First-principles data

r2SCAN+rVV10 predicts that a W atom (in C10H24N3W; bonded to 3 N, and to Mo of the surface) of reacted W(NtBu)2(NMe2)2 (split into C10H24N3W (on Mo) and C2H6N (on Mo)) on bare Mo(110) (coverage 0.65 per nm²) (remark: other products may be lower) has a shortest bond length W-N of 1.92 Å, a longest bond length W-N of 1.97 Å, a bond length W-Mo (to the surface) of 2.50 Å and a height above the adsorbate-free surface's top heavy atom of 2.2 Å.